compound	space group	case	functional	net magnetization [μB/atom]
CoNiBr4	C2/m	sheet, 2 layers	LDA	0.8
tolbachite (CuCl2)	-	two-dimensional crystal, 1 ML	PBEsol+D3	0.3
B31 MnP(001) slab	-	film 11.7 angstroms in thickness	PBE	0.9
monoclinic Al4NiCuCo2Ru4	C2/m, No. 12	-	PBE	0.2